| formula | case | method | remark | result |
|---|---|---|---|---|
| CH3F on an unpassivated Si(100) wafer surface, p(2×2) with buckled dimers | associative (non-dissociative) adsorption at 0.85 nm⁻² | r²SCAN+rVV10 | this method missed its lab check | energy of adsorption, negative when adsorption is favorable -0.50 eV |
| adsorbed SiBr4 on clean Pnma NiSi(010), with b the shortest cell edge | associative (non-dissociative) adsorption at 0.89 nm⁻² | vdW-DF2 | not checked against measurements; the thin slab distorts; the surface is metastable, as it has a lower form; at best metastable, as a reacted form is lower in r2SCAN+rVV10 | energy of adsorption, negative when adsorption is favorable -0.47 eV |
| ZrCl4 on a free-standing WSe2 monolayer | associative (non-dissociative) adsorption at 0.66 nm⁻² | HSE06-D3//r²SCAN+rVV10 | not checked against measurements | energy of adsorption, negative when adsorption is favorable -0.85 eV |
| MoOBr4 adsorbate on Mo(321) | - | r²SCAN+rVV10//rev-vdW-DF2 | the same calculation in rev-vdW-DF2 missed its lab check; some starts fell apart, so it may be short-lived | Ead (negative = bound) -7.34 eV; formation energy referenced to solid Mo and gas-phase HBr, H2O and H2 -8.30 eV |
| SiMe3(NMe2) adsorbed on bare α-Al2O3(0001) | coverage 0.73 per nm², intact | RPA@PBEsol//r²SCAN+rVV10 | not checked against measurements | energy of adsorption, negative when adsorption is favorable -2.08 eV |
| SiCl4 adsorbed on bare AlN(10-10) | coverage 1.08 per nm², intact | r²SCAN+rVV10 in VASP | not checked against measurements; at best metastable, as a reacted form is lower in r2SCAN+rVV10 | energy of adsorption, negative when adsorption is favorable -0.77 eV |
| adsorbed O3 on hydroxylated hexagonal-phase La2O3(0001) with a hydroxyl density of 10.0 OH nm⁻² | associative (non-dissociative) adsorption at 0.83 nm⁻² | r²SCAN+rVV10 | not checked against measurements; one of several forms of this termination; the surface is metastable, as it has a lower form | energy of adsorption, negative when adsorption is favorable -1.47 eV |
| Ti(OiPr)4 adsorbed on fluorinated β-Ga2O3(010), with 2.9 terminal F and 8.7 bridging F per nm² | associative (non-dissociative) adsorption at 0.49 nm⁻² | RPBE-D3//r²SCAN+rVV10 | not checked against measurements; the surface is metastable, as it has a lower form | energy of adsorption, negative when adsorption is favorable -2.37 eV |
| Pt(MeCp)Me3 adsorbed on Ru(0001), with a full layer of H in fcc hollows | associative (non-dissociative) adsorption at 0.99 nm⁻² | vdW-DF2 | not checked against measurements | energy of adsorption, negative when adsorption is favorable -0.55 eV |
| HfI4 adsorbed on 4H-SiC(0001), with one OH on each top Si atom | coverage 1.02 per nm², intact | rev-vdW-DF2//r²SCAN+rVV10 | not checked against measurements; an idealized termination | energy of adsorption, negative when adsorption is favorable -0.49 eV |
| Si0.5Ge0.5(100)-(2×1) with H-capped dimers (one H per dimer atom) and adsorbed ClF3 | associative (non-dissociative) adsorption at 0.82 nm⁻² | ωB97M-V//r²SCAN+rVV10 | not checked against measurements; one random arrangement of the alloy; at best metastable, as a reacted form is lower in r2SCAN+rVV10 | energy of adsorption, negative when adsorption is favorable 0.09 eV |
| NF3 adsorbed on bare θ-TaN(0001), ending in Ta | associative (non-dissociative) adsorption at 1.12 nm⁻² | r²SCAN+rVV10 | this method missed its lab check; the surface is metastable, as it has a lower form; at best metastable, as a reacted form is lower in r2SCAN+rVV10 | energy of adsorption, negative when adsorption is favorable -0.55 eV |